monoclinic ZrLaBa$_{2}$O$_{6}$ (C2/m), at a pressure of 12 GPa / GGA-PBEsol / density of states within about 0.2 eV of the Fermi energy: 0.732 states/eV per atom
Rh5Zn (P4/mmm) / mBEEF / density of states within about 0.2 eV of the Fermi energy: 1.139 states/eV per atom
TiNbGaAl (Pmmm) / r²SCAN / density of states within about 0.2 eV of the Fermi energy: 0.518 states/eV per atom / average v$_{F}$: 5.117 10⁵ m/s
A15 niobium-tin, uniaxial strain ε = +1% along [111] / v2-sregTM / density of states within about 0.2 eV of the Fermi energy: 1.446 states/eV per atom
CaNiAgSi2 (I-4m2), on the lattice of CaNiCuSi2 / MS-B86bl / density of states within about 0.2 eV of the Fermi energy: 0.485 states/eV per atom
orthorhombic Al$_{2}$Co$_{3}$Ge$_{2}$ (Immm), +1% equibiaxial strain in (100) / SOGGA / density of states within about 0.2 eV of the Fermi energy: 0.464 states/eV per atom
tetragonal yttrium disilicide / rev-vdW-DF2 / density of states within about 0.2 eV of the Fermi energy: 0.381 states/eV per atom
Mg6AlSn (P4/mmm) / OFR2 / density of states within about 0.2 eV of the Fermi energy: 0.415 states/eV per atom
monoclinic CoZr$_{2}$Si$_{2}$ (C2/m), uniaxial strain ε = -3% along [100] / r²SCAN / density of states within about 0.2 eV of the Fermi energy: 0.630 states/eV per atom / strain energy: 10.14 meV per atom / applied uniaxial stress (σ > 0 for tension): -6.972 GPa
Ti6GaO (R-3) / HSE / density of states within about 0.2 eV of the Fermi energy: 0.473 states/eV per atom
monoclinic ZrTe$_{2}$S (P2$_{1}$/m), using the TiTe$_{2}$S cell parameters / r2SCAN+D3(BJ)-ATM / density of states within about 0.2 eV of the Fermi energy: 0.196 states/eV per atom
NaCl-type scandium monosulfide, uniaxial strain ε = +1.2% along [110] / HSE / density of states within about 0.2 eV of the Fermi energy: 0.420 states/eV per atom / average v$_{F}$: 9.085 10⁵ m/s / strain energy: 1.000 meV per atom / applied uniaxial stress (σ > 0 for tension): 1.423 GPa